Calculated properties

Crystal  Symmetry  Method  Result
Cs4Li4PoTe3  I4mm  PET-MAD-S 1.6 (machine-learned potential)  average volume per atom 36 A^3/atom
Ta3W2Mo  P2/m  optB88-vdW  DOS within ~0.2 eV of E_F 0.703 states/eV per atom